Computed values

compound & system & functional & remark & activation energy of the defect diffusion coefficient, charge +2, 100–400 °C [eV] & log10 of the diffusion prefactor in cm²/s (charge +2, 100 to 400 °C) \\
\hline
O vacancy in a-InGaZnO$_4$ (quench rate 270 K/ps) & S6 (168-atom structural model) & HISS + transition-state theory with r2SCAN prefactors & a learned potential made the glass; not checked against measurements; the highest saddle's energy is only estimated & 1.31 & -1.6 \\